Simulation summary

Crystal & Case & Theory & Remark & Result \\
\hline
bare Ru(0001) & reaction [CHO2]* + Hf(NMe2)4 → NMe2* + [CHO2]Hf(NMe2)3* (Hf(NMe2)4 = tetrakis(dimethylamido)hafnium) at a full inhibitor layer of HCOOH (bound by HCOOH → CHO2* + ½ H2; 7.6 per nm²), 1.57 nm² cell & r2SCAN+rVV10 & not checked against measurements; includes a rearrangement of the surface & reaction energy (from the separated reactants to the adsorbed products) -0.36 eV \\
clean W(110) surface & reaction SiH2I2 → SiH2I* + I* at a full inhibitor layer of aniline (bound by aniline → C6H6N* + ½ H2; 2.0 per nm²), lateral cell area: 1.48 nm² & r2SCAN+rVV10 & not checked against measurements & reaction energy (from the separated reactants to the adsorbed products) -3.53 eV \\
reaction Ir(cod)* + O* → Ir* + cyclo[CH(O)CH2CH2CHCHCH2CH2CH]* on Ir(211) & cod: 1,5-cyclooctadiene & RPBE//rev-vdW-DF2 & this method puts whole depositions too far uphill & reaction energy (each species adsorbed separately) 1.30 eV \\
elementary step Ti(HI)(NH)* → Ti(NH)* + HI* on TiN(100) with mixed N/Ti termination & - & rev-vdW-DF2 & this method puts whole depositions too far uphill & reaction energy (each species adsorbed separately) 0.52 eV \\
reaction of adsorbed MoF6 with adsorbed H to form adsorbed MoF5 and adsorbed HF on the Si-terminated (112) surface of MoSi2 in the tetragonal structure & - & RPBE//rev-vdW-DF2 & this method puts whole depositions too far uphill & reaction energy (each species adsorbed separately) 1.04 eV \\
4H-SiC(000-1) with bilayer-height steps and H termination away from the reaction site & reaction Cl* + H* → HCl(g) (recombinative desorption) at an atom of a step's edge and a top atom bonded to it (Si-Cl and C-H), 2.62 nm² slab cell & HSE06-D3(BJ)//r2SCAN+rVV10 & not checked against measurements & reaction energy (to the separated products) 4.04 eV; reaction energy (to the adsorbed products, before desorption) 3.64 eV; desorption energy of the gaseous product 0.40 eV \\
decomposition of surface-bound C2H2 to surface-bound CHC and hydrogen adatom on Rh(211) & - & optB88-vdW//rev-vdW-DF2 & not checked against measurements & reaction energy (each species adsorbed separately) -0.37 eV \\
Langmuir–Hinshelwood step Al(CH3)2* + MoF6* → Al(CH3)2F* + MoF5* on Mo(111) & - & optB88-vdW//rev-vdW-DF2 & this method puts whole depositions too far uphill & reaction energy (each species adsorbed separately) -2.79 eV \\
amorphous SiO2 surface with an OH density of 4.1 nm⁻² & reaction O-H* + Ge2H6 → O-GeH3* + GeH4, lateral cell area: 1.45 nm² & optB88-vdW//r2SCAN+rVV10 & not checked against measurements; one patch of a glass that a learned potential made; the slab has a lower form & reaction energy (from the separated reactants to the adsorbed products) -0.60 eV; reaction energy (from the separated reactants to the separated products) -0.17 eV; desorption energy of the gaseous product 0.43 eV \\
acetylacetonate transfer from adsorbed Al(CH3CH(CH2)CH3)(acac) to the Al/Rh-terminated RhAl(110) surface leaving adsorbed Al(CH3CH(CH2)CH3) & acac: acetylacetonate & r2SCAN+rVV10//rev-vdW-DF2 & this method puts whole depositions too far uphill & reaction energy (each species adsorbed separately) 0.98 eV \\
a-Ta2O5 (4.7 OH nm⁻²) with adsorbed Mo(CO)5 formed from Mo(CO)6 by release of CO & reaction Mo(CO)5* + H2 → Mo(CO)4(H2)* + CO, lateral cell area: 1.27 nm² & rev-vdW-DF2//r2SCAN+rVV10 & not checked against measurements; one patch of a glass that a learned potential made; the reference surface relaxed to a lower form; the slab has a lower form & reaction energy (from the separated reactants to the adsorbed products) 0.69 eV; reaction energy (from the separated reactants to the separated products) 0.88 eV; desorption energy of the gaseous product 0.19 eV \\
the reaction CH2CHCH* → CHCHCH* + H* on Al/Co-terminated CoAl(110) & - & rev-vdW-DF2 & not checked against measurements & reaction energy (each species adsorbed separately) -0.19 eV \\